DFT results

harmonic transition-state theory on r2SCAN+rVV10//rev-vdW-DF2 gives the reaction Rh(MeCp)* → Rh* + (MeCp)* on Rh(211) (remark: the same calculation in rev-vdW-DF2 missed its lab check on barriers; an adsorbate's ring lies on the surface, and has nearly left its metal; the slab's lower magnetic state isn't used) a log₁₀ of the forward rate constant k_f (s⁻¹) at 200 °C of 7.2, a log₁₀ of the forward rate constant k_f (s⁻¹) at 300 °C of 8.1 and a log₁₀ of the forward rate constant k_f (s⁻¹) at 400 °C of 8.8.

harmonic transition-state theory on optB88-vdW//rev-vdW-DF2 predicts that the reaction Ru(C6H6)(chd)* → Ru(cyclo[CH2CHCHCHCHCH])(C6H6)* + H* on Ru(10-15) precovered with 5.9 CO per nm² (1.69 nm² cell, chd: 1,3-cyclohexadiene) (remark: the same calculation in rev-vdW-DF2 missed its lab check on clean surfaces' barriers; an adsorbate's ring lies on the surface, and has nearly left its metal; may be too fast, as any rise to the separated fragments isn't counted) has a log₁₀ of the forward rate constant k_f (s⁻¹) at 200 °C of 7.2, a log₁₀ of the forward rate constant k_f (s⁻¹) at 300 °C of 8.1 and a log₁₀ of the forward rate constant k_f (s⁻¹) at 400 °C of 8.8.

harmonic transition-state theory on r2SCAN+rVV10//rev-vdW-DF2 predicts that the reaction Co(cyclo[CCHCHCHCH])* → Co* + cyclo[CCHCHCHCH]* on Co/Si-terminated CoSi2(110) (remark: the same calculation in rev-vdW-DF2 missed its lab check on barriers; the saddle has no imaginary mode on a rigid slab) has a log₁₀ of the forward rate constant k_f (s⁻¹) at 200 °C of 5.9, a log₁₀ of the forward rate constant k_f (s⁻¹) at 300 °C of 7.1, a log₁₀ of the forward rate constant k_f (s⁻¹) at 400 °C of 8.0 and a log10(k_rev/s⁻¹) at 300 °C, per site at unit coverages of 4.3.

harmonic transition-state theory on RPBE//rev-vdW-DF2 gives the formation of CH₂CH₂OH* and H* from CH₃CH₂OH* on the Mo(110) slab with EtCp preadsorbed at a surface density of 2.3 nm⁻² (cell cross-section 1.75 nm^2) (remark: the reactant is unbound in this method, so this means little) a log₁₀ of the forward rate constant k_f (s⁻¹) at 200 °C of -2.2, a log₁₀ of the forward rate constant k_f (s⁻¹) at 300 °C of 0.1 and a log₁₀ of the forward rate constant k_f (s⁻¹) at 400 °C of 1.7.

harmonic transition-state theory on r2SCAN+rVV10//rev-vdW-DF2 predicts that the dissociation step AlH(N(CH₃)₃)(ad) → AlH(ad) + N(CH₃)₃(ad) on the Al-terminated Ni₂Al₃(101̄1) slab (remark: the same calculation in rev-vdW-DF2 missed its lab check on barriers) has a log₁₀ of the forward rate constant k_f (s⁻¹) at 200 °C of 5.1, a log₁₀ of the forward rate constant k_f (s⁻¹) at 300 °C of 6.6, a log₁₀ of the forward rate constant k_f (s⁻¹) at 400 °C of 7.6 and a log10(k_rev/s⁻¹) at 300 °C, per site at unit coverages of 5.5.

harmonic transition-state theory on optB88-vdW//rev-vdW-DF2 predicts that the surface reaction BF* + H* → HF* + B* on the Ir(100) surface (remark: the same calculation in rev-vdW-DF2 missed its lab check on barriers) has a log10(k_f/s⁻¹) at 200 °C, per site at unit coverages of -8.3, a log10(k_f/s⁻¹) at 300 °C, per site at unit coverages of -4.6, a log10(k_f/s⁻¹) at 400 °C, per site at unit coverages of -1.9 and a log10(k_rev/s⁻¹) at 300 °C, per site at unit coverages of 8.2.